First-principles data

Mo₂P₃ in #187 by r2SCAN -> imaginary part of the interband dielectric function at 0.5 eV 4.1, imaginary part of the interband dielectric function at 0.75 eV 7.8, imaginary part of the interband dielectric function at 1 eV 10, imaginary part of the interband dielectric function at 1.25 eV 11, imaginary part of the interband dielectric function at 1.5 eV 11, imaginary part of the interband dielectric function at 2 eV 14
Au₄Cu₃Ni₂ in #12 by r2SCAN -> imaginary part of the interband dielectric function at 3 eV 9.5, imaginary part of the interband dielectric function at 5 eV 5.4
AlBa₂PdZn₆ in #166 by r2SCAN -> imaginary part of the interband dielectric function at 0.5 eV 93, imaginary part of the interband dielectric function at 0.75 eV 46, imaginary part of the interband dielectric function at 1 eV 33, imaginary part of the interband dielectric function at 1.25 eV 31, imaginary part of the interband dielectric function at 1.5 eV 33, imaginary part of the interband dielectric function at 2 eV 16
Au3InSn2 in I4/mmm by r2SCAN -> imaginary part of the interband dielectric function at 3 eV 4.7, imaginary part of the interband dielectric function at 5 eV 3.2
Pt2Au2Zn3 in C2/m by r2SCAN -> imaginary part of the interband dielectric function at 0.5 eV 38, imaginary part of the interband dielectric function at 0.75 eV 41, imaginary part of the interband dielectric function at 1 eV 24, imaginary part of the interband dielectric function at 1.25 eV 21, imaginary part of the interband dielectric function at 1.5 eV 15, imaginary part of the interband dielectric function at 2 eV 15
InPdZr₆ in #139 by r2SCAN -> imaginary part of the interband dielectric function at 0.5 eV 95, imaginary part of the interband dielectric function at 0.75 eV 61, imaginary part of the interband dielectric function at 1 eV 49, imaginary part of the interband dielectric function at 1.25 eV 37, imaginary part of the interband dielectric function at 1.5 eV 29, imaginary part of the interband dielectric function at 2 eV 24
PdPt₅Y₄ in #12 by r2SCAN -> imaginary part of the interband dielectric function at 0.5 eV 70, imaginary part of the interband dielectric function at 0.75 eV 51, imaginary part of the interband dielectric function at 1 eV 32, imaginary part of the interband dielectric function at 1.25 eV 23, imaginary part of the interband dielectric function at 1.5 eV 20, imaginary part of the interband dielectric function at 2 eV 17
Ba₂Bi₃MgPd₄ in #115 by r²SCAN+rVV10 -> imaginary part of the interband dielectric function at 0.5 eV 56, imaginary part of the interband dielectric function at 0.75 eV 33, imaginary part of the interband dielectric function at 1 eV 21, imaginary part of the interband dielectric function at 1.25 eV 19, imaginary part of the interband dielectric function at 1.5 eV 18, imaginary part of the interband dielectric function at 2 eV 9.6
AsGe₂Rh₅ in #55 by r2SCAN -> imaginary part of the interband dielectric function at 3 eV 13, imaginary part of the interband dielectric function at 5 eV 11
Ge₃La₂Ni₄Pd in #115 by r2SCAN -> imaginary part of the interband dielectric function at 0.5 eV 70, imaginary part of the interband dielectric function at 0.75 eV 35, imaginary part of the interband dielectric function at 1 eV 21, imaginary part of the interband dielectric function at 1.25 eV 20, imaginary part of the interband dielectric function at 1.5 eV 19, imaginary part of the interband dielectric function at 2 eV 16
Ir₂NbNi₄Ta in #38 by r2SCAN -> imaginary part of the interband dielectric function at 0.5 eV 51, imaginary part of the interband dielectric function at 0.75 eV 43, imaginary part of the interband dielectric function at 1 eV 44, imaginary part of the interband dielectric function at 1.25 eV 38, imaginary part of the interband dielectric function at 1.5 eV 39, imaginary part of the interband dielectric function at 2 eV 34
TaW₅ in #12 by r2SCAN -> imaginary part of the interband dielectric function at 3 eV 20, imaginary part of the interband dielectric function at 5 eV 19
Mg₅Sc in #65 by r2SCAN -> imaginary part of the interband dielectric function at 3 eV 10, imaginary part of the interband dielectric function at 5 eV 1.8
Ag₅BaGa₇ in #44 by r2SCAN -> imaginary part of the interband dielectric function at 3 eV 13, imaginary part of the interband dielectric function at 5 eV 4.2
Au3Sb in Pm-3m by r2SCAN -> imaginary part of the interband dielectric function at 3 eV 11, imaginary part of the interband dielectric function at 5 eV 6.8
Mn2RhPt in P4/mmm by r2SCAN -> imaginary part of the interband dielectric function at 0.5 eV 37, imaginary part of the interband dielectric function at 0.75 eV 29, imaginary part of the interband dielectric function at 1 eV 24, imaginary part of the interband dielectric function at 1.25 eV 24, imaginary part of the interband dielectric function at 1.5 eV 25, imaginary part of the interband dielectric function at 2 eV 41
CaNiP₂V in #119 by r2SCAN -> imaginary part of the interband dielectric function at 3 eV 8.8, imaginary part of the interband dielectric function at 5 eV 9.8
AuLaSn in #194 by r2SCAN -> imaginary part of the interband dielectric function at 0.5 eV 11, imaginary part of the interband dielectric function at 0.75 eV 25, imaginary part of the interband dielectric function at 1 eV 47, imaginary part of the interband dielectric function at 1.25 eV 31, imaginary part of the interband dielectric function at 1.5 eV 29, imaginary part of the interband dielectric function at 2 eV 14
Al₂C₂Hf₃Nb in #156 by r2SCAN -> imaginary part of the interband dielectric function at 3 eV 15, imaginary part of the interband dielectric function at 5 eV 9.5
B₂Ni₇Tb₃ in #194 by r2SCAN -> imaginary part of the interband dielectric function at 3 eV 14, imaginary part of the interband dielectric function at 5 eV 6.9
Mg4PtAu in R-3m by r2SCAN -> imaginary part of the interband dielectric function at 0.5 eV 31, imaginary part of the interband dielectric function at 0.75 eV 19, imaginary part of the interband dielectric function at 1 eV 20, imaginary part of the interband dielectric function at 1.25 eV 47, imaginary part of the interband dielectric function at 1.5 eV 28, imaginary part of the interband dielectric function at 2 eV 13
Ga₁₆Hf₆Pd₇ in #225 by r2SCAN -> imaginary part of the interband dielectric function at 3 eV 16, imaginary part of the interband dielectric function at 5 eV 10
La2Rh2Sn in Immm by r2SCAN -> imaginary part of the interband dielectric function at 0.5 eV 56, imaginary part of the interband dielectric function at 0.75 eV 32, imaginary part of the interband dielectric function at 1 eV 24, imaginary part of the interband dielectric function at 1.25 eV 22, imaginary part of the interband dielectric function at 1.5 eV 18, imaginary part of the interband dielectric function at 2 eV 18
As₂Co₂La in #129 by r2SCAN -> imaginary part of the interband dielectric function at 0.5 eV 54, imaginary part of the interband dielectric function at 0.75 eV 31, imaginary part of the interband dielectric function at 1 eV 23, imaginary part of the interband dielectric function at 1.25 eV 16, imaginary part of the interband dielectric function at 1.5 eV 15, imaginary part of the interband dielectric function at 2 eV 14
Na3Li4Sn2 in P-3m1 by r2SCAN -> imaginary part of the interband dielectric function at 3 eV 13, imaginary part of the interband dielectric function at 5 eV 3.6
Ba2Au3ZnGa4 in P-4m2 by r2SCAN -> imaginary part of the interband dielectric function at 0.5 eV 58, imaginary part of the interband dielectric function at 0.75 eV 27, imaginary part of the interband dielectric function at 1 eV 23, imaginary part of the interband dielectric function at 1.25 eV 24, imaginary part of the interband dielectric function at 1.5 eV 25, imaginary part of the interband dielectric function at 2 eV 20
CaY₃Zn₂ in #123 by r2SCAN -> imaginary part of the interband dielectric function at 0.5 eV 49, imaginary part of the interband dielectric function at 0.75 eV 44, imaginary part of the interband dielectric function at 1 eV 35, imaginary part of the interband dielectric function at 1.25 eV 24, imaginary part of the interband dielectric function at 1.5 eV 23, imaginary part of the interband dielectric function at 2 eV 15
Na₂RbTe₂ in #11 by r²SCAN+rVV10 -> imaginary part of the interband dielectric function at 3 eV 2.7, imaginary part of the interband dielectric function at 5 eV 6.7
CuGaPd₂ in #139 by r2SCAN -> imaginary part of the interband dielectric function at 0.5 eV 13, imaginary part of the interband dielectric function at 0.75 eV 11, imaginary part of the interband dielectric function at 1 eV 14, imaginary part of the interband dielectric function at 1.25 eV 12, imaginary part of the interband dielectric function at 1.5 eV 13, imaginary part of the interband dielectric function at 2 eV 14
CCoRh₂Y in #123 by r2SCAN -> imaginary part of the interband dielectric function at 3 eV 13, imaginary part of the interband dielectric function at 5 eV 10
Ga₂InLa₂ in #127 by r2SCAN -> imaginary part of the interband dielectric function at 0.5 eV 33, imaginary part of the interband dielectric function at 0.75 eV 39, imaginary part of the interband dielectric function at 1 eV 39, imaginary part of the interband dielectric function at 1.25 eV 36, imaginary part of the interband dielectric function at 1.5 eV 30, imaginary part of the interband dielectric function at 2 eV 27
Mo₂Nb₂Zr in #63 by r2SCAN -> imaginary part of the interband dielectric function at 0.5 eV 103, imaginary part of the interband dielectric function at 0.75 eV 48, imaginary part of the interband dielectric function at 1 eV 36, imaginary part of the interband dielectric function at 1.25 eV 26, imaginary part of the interband dielectric function at 1.5 eV 24, imaginary part of the interband dielectric function at 2 eV 26